Crystal & Symmetry & System & Theory & Result \\
\hline
Bi2 Pd1 Zr6 (0001) surface & P-62m, #189 & Zr₃Pd termination above Zr₃Bi₂ and, on the other side, Zr₃Bi₂ termination above Zr₃Pd & r²SCAN & γ_avg 1.63 J m-2; mean tensile surface stress averaged over in-plane directions 1.1 N/m \\
Ru3 W1 (10-10) surface & P-6m2, #187 & WRu termination above 2 Ru and, on the other side, 2 Ru termination above WRu & r²SCAN & γ_avg 2.87 J m-2; mean tensile surface stress averaged over in-plane directions 4.2 N/m \\
Hf4 N1 (100) surface & Pm-3m, #221 & 2 Hf termination above Hf₂N and, on the other side, Hf₂N termination above 2 Hf & r²SCAN & γ_avg 1.81 J m-2; mean tensile surface stress averaged over in-plane directions 3.0 N/m \\
Nb2 O9 Sr3 Zn1 (01-11) surface & P-3m1, #164 & Sr₃O₃ termination above ZnNb₂O₆ and, on the other side, ZnNb₂O₆ termination above Sr₃O₃ & r²SCAN & γ_avg 1.19 J m-2; energy of occupied surface states above the valence band maximum 0.57 eV; mean tensile surface stress averaged over in-plane directions 1.5 N/m \\
Hf6 In1 N1 (10-11) surface & R-3, #148 & Hf termination above Hf and Hf and, on the other side, In termination above Hf & r²SCAN & γ_avg 1.96 J m-2; mean tensile surface stress averaged over in-plane directions 1.5 N/m \\
Ir2 Mg3 Pt1 Y3 (11-20) surface & P-62m, #189 & a half layer of Mg termination above 2 Mg and, on the other side, a half layer of Mg termination above 2 Y & r²SCAN & γ_avg 1.23 J m-2; mean tensile surface stress averaged over in-plane directions 1.9 N/m \\
Cu7 O12 Y1 (110) surface & Im-3, #204 & 2 O termination above O & r²SCAN & γ_avg 1.18 J m-2; mean tensile surface stress averaged over in-plane directions 2.3 N/m \\
Co3 Ni1 Y2 (01-12) surface & R-3m, #166 & a half layer of Y termination above CoNi and, on the other side, a half layer of Y termination above 2 Co & r²SCAN & γ_avg 1.73 J m-2; mean tensile surface stress averaged over in-plane directions 1.5 N/m \\
Mg6 Mn1 S8 (100) surface & Fm-3m, #225 & Mg₂MnS₄ termination above S and, on the other side, S termination above Mg₄S₂ & r²SCAN & γ_avg 0.49 J m-2; offset of the empty surface band minimum below the bulk CBM 0.26 eV; mean tensile surface stress averaged over in-plane directions 1.3 N/m \\
Pa3 Sb4 (100) surface & I-43d, #220 & Pa termination above 2 Sb and, on the other side, 2 Sb termination above 2 Pa & r2SCAN+rVV10 & γ_avg 1.21 J m-2; mean tensile surface stress averaged over in-plane directions 0.2 N/m \\
B4 Ca5 Ni15 (0001) surface & P6₃/mmc, #194 & Ni termination above Ca, 3 Ni and 2 B and, on the other side, Ca termination above 3 Ni, 2 B, Ca, 3 Ni, CaNi₂, 3 Ni, Ca, 2 B, 3 Ni, Ca, Ni, Ca, 3 Ni and 2 B & r²SCAN & γ_avg 1.31 J m-2; mean tensile surface stress averaged over in-plane directions 2.0 N/m \\
Ba2 In3 Sn1 (001) surface & Cm, #8 & Ba termination above Sn and, on the other side, Ba termination above In & r²SCAN & γ_avg 0.37 J m-2; mean tensile surface stress averaged over in-plane directions 0.6 N/m \\
Ba1 Nb5 O8 (001) surface & P4/m, #83 & Nb₄O₄ termination above BaNbO₄ and, on the other side, BaNbO₄ termination above Nb₄O₄ & r²SCAN & γ_avg 1.59 J m-2; mean tensile surface stress averaged over in-plane directions 1.9 N/m \\
LuNi2O4 & Fd-3m & (111) surface, ending in half a plane of Ni over O & r²SCAN & γ_avg 1.45 J m-2; mean tensile surface stress averaged over in-plane directions 0.4 N/m \\
Sc2ZrCu & P4/mmm & (001) surface, ending in Sc over Cu and, on the other side, ending in Zr over Sc & r²SCAN & γ_avg 1.50 J m-2; mean tensile surface stress averaged over in-plane directions 1.0 N/m \\
MnIr8 & I4/mmm & (100) surface, ending in MnIr2 over 3 Ir and, on the other side, ending in 3 Ir over 3 Ir & r²SCAN & γ_avg 2.91 J m-2; mean tensile surface stress averaged over in-plane directions 1.9 N/m \\
Cr4 Ge1 Te8 (111) surface & F-43m, #216 & Ge termination above 4 Te and, on the other side, Cr termination above 3 Te & r2SCAN+rVV10 & γ_avg 0.46 J m-2; mean tensile surface stress averaged over in-plane directions 0.4 N/m \\
Cd4 Hg1 S5 (01-120) surface & R3m, #160 & Cd4 Hg1 S5 termination above Cd4 Hg1 S5 & r2SCAN+rVV10 & γ_avg 0.54 J m-2; mean tensile surface stress averaged over in-plane directions 0.2 N/m \\
half-Heusler MnRhSb (111) surface & - & Sb termination above Rh and, on the other side, Mn termination above Rh & r²SCAN & γ_avg 1.09 J m-2; mean tensile surface stress averaged over in-plane directions -0.7 N/m \\
Fe2 Nd1 Si2 (001) surface & I4/mmm, #139 & Si termination above 2 Fe and, on the other side, Nd termination above Si & r²SCAN & γ_avg 1.79 J m-2; mean tensile surface stress averaged over in-plane directions 0.5 N/m \\
clinoenstatite (MgSiO₃) & P2₁/c, #14 & (100) surface plane, a half layer of Mg termination above O & r²SCAN & γ_avg 1.73 J m-2; energy of occupied surface states above the valence band maximum 0.58 eV; offset of the empty surface band minimum below the bulk CBM 0.87 eV; mean tensile surface stress averaged over in-plane directions -2.4 N/m \\
Al2 Sb1 Y5 (001) surface & I4/mcm, #140 & Sb termination above 2 Y and, on the other side, 2 Y termination above YAl₂ & r²SCAN & γ_avg 0.82 J m-2; mean tensile surface stress averaged over in-plane directions 1.0 N/m \\
Mg4 Ni1 Pt3 (001) surface & I4/mmm, #139 & NiPt termination above 2 Mg and, on the other side, 2 Mg termination above 2 Pt & r²SCAN & γ_avg 1.85 J m-2; mean tensile surface stress averaged over in-plane directions 0.6 N/m \\
Mg1 O4 Pt1 Zn1 (001) surface & Imma, #74 & Pt₂O₄ termination above Zn and, on the other side, Zn termination above 2 O & r²SCAN & γ_avg 1.52 J m-2; energy of occupied surface states above the valence band maximum 0.27 eV; offset of the empty surface band minimum below the bulk CBM 0.39 eV; mean tensile surface stress averaged over in-plane directions 1.5 N/m \\